Simulation summary

## wurtzite GaN co-doped with Be (8.33% of cation sites) and Si (8.33% of cation sites), zero stress, one Ga40Be4Si4N48 special quasirandom structure (SQS)
r2SCAN+rVV10 results
mean Bader charge of Ga: 1.67 e

## wurtzite GaN co-doped with Zn (37.5% of cation sites) and W (12.5% of cation sites), zero stress, one Ga24Zn18W6N48 special quasirandom structure (SQS)
r2SCAN+rVV10 results
mean Bader charge of Ga: 1.66 e
mean Bader charge of Zn: 1.12 e
mean Bader charge of W: 2.44 e
mean Bader charge of N: -1.55 e